First-principles data

BaAu6Ge2 (space group P4/mmm) by r²SCAN -> elastic stiffness C11 122 GPa, elastic stiffness C12 40.4 GPa, elastic stiffness C13 73.4 GPa, elastic stiffness C33 110 GPa, elastic stiffness C44 35.0 GPa, elastic stiffness C66 10.3 GPa
szaibelyite (Mg<sub>2</sub>[B<sub>2</sub>O<sub>4</sub>(OH)](OH)) by r²SCAN -> elastic stiffness C11 152 GPa, elastic stiffness C12 51.5 GPa, elastic stiffness C13 44.7 GPa, elastic stiffness C22 231 GPa, elastic stiffness C23 75.5 GPa, elastic stiffness C33 294 GPa
Sr<sub>6</sub>SeS<sub>5</sub> (space group C2/m, #12) by r2SCAN+rVV10 -> elastic stiffness C11 97.1 GPa, elastic stiffness C12 26.5 GPa, elastic stiffness C13 35.2 GPa, elastic stiffness C22 97.1 GPa, elastic stiffness C23 35.2 GPa, elastic stiffness C33 88.4 GPa
Sr<sub>2</sub>SnBiP (space group P2<sub>1</sub>/m, #11) by r2SCAN+rVV10 -> elastic stiffness C11 50.3 GPa, elastic stiffness C12 18.2 GPa, elastic stiffness C13 25.7 GPa, elastic stiffness C22 69.6 GPa, elastic stiffness C23 27.9 GPa, elastic stiffness C33 51.1 GPa